DFT results

C11H8CdClN3S [P-1]; r²SCAN+rVV10; formation energy: -0.08 eV per atom
Cs2OsCl5F [I4mm]; r²SCAN+rVV10 shifted to the HSE06 gap; refractive index at 589 nm (across c): 1.86; refractive index at 589 nm (along c): 1.84
TlSbTe2 [R-3m]; r²SCAN+rVV10; distance to the next valence band: 1.38 eV
C13H15N3O8 [P-1]; r²SCAN+rVV10; electron mass (at 19° from a): 9.4 m_e
GaSCl [Pmn21]; r²SCAN+rVV10; mean electron effective mass: 0.42 electron masses
Pt4Mg2Si3 [Cmce]; HSE; calculated band gap: 0.00 eV
Zr10Si7 [P-31m]; r²SCAN; absorption of a small sphere in water (400 to 700 nm): 14 μm²/μm³; absorption of a small sphere in water (700 to 1350 nm): 5.8 μm²/μm³
MoCu2S4 [P-42m]; r²SCAN+rVV10; field gradient Vzz (Cu): 1.63 ×10²¹ V/m²; field gradient's asymmetry (Cu): 0.99; quadrupole coupling size (Cu): 8.68 MHz; highest NQR line (Cu): 4.99 MHz; field gradient Vzz (Mo): 2.99 ×10²¹ V/m²; field gradient's asymmetry (Mo): 0.00
TaCu3Se2S2 [Cmm2]; r²SCAN; elastic constant (C11): 81.0 GPa; elastic constant (C12): 31.4 GPa; elastic constant (C13): 16.2 GPa; elastic constant (C22): 70.0 GPa; elastic constant (C23): 15.7 GPa; elastic constant (C33): 88.2 GPa
WAmSrNaO6 [Cm]; r²SCAN; effective density of valence states at 300 K: 4.1e+20 per cm³; distance to the next valence band of its spin: 0.00 eV; distance to the valence top of the other spin: 1.57 eV
Li6Ni5O10 [P-1]; r²SCAN+U; net magnetic moment: 0.29 μB per atom
Er(ClO4)3·H2O [P-1]; r²SCAN; nearest neighbours (H–O): 0.97 Å; nearest neighbours (Cl–O): 1.41 Å; nearest neighbours (Er–O): 2.26 Å
Zn4YCa [Immm]; r²SCAN; absorption of a small sphere in water (400 to 700 nm): 39 μm²/μm³; absorption of a small sphere in water (700 to 1350 nm): 4.0 μm²/μm³
SnAg2La2 [Immm]; r²SCAN; volume: 26.8 Å³ per atom
Rb3Y2ZrS6 [C2/m]; r²SCAN+rVV10; width of hyperbolic range: 0.34 eV; mean interband ε2 from 800 to 2500 nm: 0.15
Ti2NiO5 [Cmcm]; r²SCAN+U; bulk modulus: 185 GPa